First-principles data

| Crystal | Symmetry | System | Method | Result |
|---|---|---|---|---|
| BaRhSnSr | R3m, no. 160 | - | DFT-LDA | calculated energy gap 0.00 eV |
| Cd<sub>5</sub>SSe<sub>5</sub>Zn | P3m1, no. 156 | -1% biaxial strain in the (0001) plane | r2SCAN meta-GGA | calculated minimum direct band gap 1.026 eV |
| AuGaHg<sub>2</sub>Te<sub>4</sub> | I-4, no. 82 | - | MACE-MPA-0 (machine-learned potential) | bulk modulus 38 GPa |
| CaPb<sub>4</sub>Se<sub>3</sub>Te<sub>2</sub> | Cm, no. 8 | - | DFT (PBEsol) | mean atomic volume 30.0 Å3/atom |